crystal & space group & case & functional & result \\
\hline
Hf$_4$CN$_2$ & I$\bar{4}$m2 & tin atom occupying a hafnium lattice site (Sn$_\text{Hf}$) (4-fold site), 1/20 substitution & PBE & ΔE$_{sub}$ 3.66 eV \\
In$_3$PSb$_2$ & Pmm2 & - & r2SCAN & density 5.382 g cm⁻³; mean nearest-neighbor separation 2.686 Å; unit-cell parameter a 4.478 Å; lattice constant b 13.48 Å; unit-cell parameter c 6.329 Å; mean nearest-neighbour (NN) distance of antimony for a coordination number of 4 2.815 Å \\
InGaSe2 & P3m1 & sheet, 1 layer & PBE+D3(BJ) & theoretical minimum direct band gap 1.644 eV \\
SiP (silicon monophosphide) & - & neutral silicon-on-phosphorus antisite defect (Si$_\text{P}$) (site 3 of 3) in a sheet, 36-atom supercell & HSE06@PBE & theoretical occupied-unoccupied gap 1.032 eV; total spin magnetic moment of the cell 1 μB; largest atomic spin magnetic moment 0.194 μB \\